Within PBE, AlIn7Ga4As12 [P1] is found to have a mean separation ⟨d⟩ between aluminum and its 4 closest neighbors of 2.518 Å.
BaSrAl8 [C2/m] was studied in PBE, where its mean separation ⟨d⟩ between aluminum and its 4 closest neighbors equals 2.702 Å.
Within PBEsol, AlInB10As12 [Cm] is found to have a mean separation ⟨d⟩ between aluminum and its 4 closest neighbors of 2.340 Å and a mean separation ⟨d⟩ between indium and its 4 closest neighbors of 2.440 Å.
Al$_3$Ga$_2$P$_3$As$_2$ [#8] was studied in PBE, where its mean separation ⟨d⟩ between aluminum and its 4 closest neighbors equals 2.426 Å.
Within PBE, Al$_8$PAs$_7$ [#8] is found to have a mean separation ⟨d⟩ between aluminum and its 4 closest neighbors of 2.470 Å.
Al$_2$Ga$_2$P$_3$As [#38] was studied in PBEsol, where its mean separation ⟨d⟩ between aluminum and its 4 closest neighbors equals 2.388 Å.
Within PBE+D3(BJ), In$_4$Al$_2$Se$_3$S$_3$ [#8] is found to have a mean separation ⟨d⟩ between aluminum and its 4 closest neighbors of 2.495 Å.
InAlN$_2$ [#8] was studied in PBEsol, where its mean separation ⟨d⟩ between aluminum and its 4 closest neighbors equals 1.932 Å.